First-principles data

Calculations on the gas-phase dissociative ionization e⁻ + Ru(dmbd)(CO)2 → Ru(dmbd)(CO) + CO⁺ + 2 e⁻ (dmbd: 2,3-dimethylbutadiene) with PBE0-D3(BJ)//ωB97X-D3(BJ) (remark: not checked against measurements) yield a thermodynamic threshold energy at 0 K of 15.96 eV.

Calculations on C2/m β-Ga2O3 with 4.17% Ta-for-Ga substitution (1.6×10²¹ dopants per cm³) (dopants: neutral and periodic, site neighbors: 6 O, lattice: undoped r2SCAN, SOC: off) with HSE06 on r2SCAN geometries (remark: not checked against measurements) yield an rms electron–impurity matrix element times supercell volume at momentum transfer 0.67 Å⁻¹, 1.21 eV from the band edge of 19 eV Å³.